At the GGA-PBE level, hexagonal Cr1 N3 Sr3 (P6_3/m, no. 176) (+1% uniaxial strain along [0001]) shows a density of states within about 0.4 eV of the Fermi level of 0.277 states/eV per atom, an energy relative to the unstrained cell of 0.481 meV/atom and a uniaxial stress, positive in tension of 0.811 GPa.